{"compound": "Ti2ZrSe5Te", "space_group": "No. 156", "system": "ε_biax = -3% in the (0001) plane", "method": "optPBE-vdW", "average volume per atom [Å³ per atom]": 24.1}
{"compound": "SrNiPdSi", "space_group": "No. 187", "method": "WC", "average volume per atom [Å³ per atom]": 19.3}
{"compound": "SnS2", "space_group": "No. 227", "system": "1 GPa", "method": "hybrid DFT (HSE06)", "average volume per atom [Å³ per atom]": 23.0}
{"compound": "PbZnS2", "space_group": "No. 122", "method": "PET-MAD-S 1.6 (machine-learned potential)", "average volume per atom [Å³ per atom]": 23.5}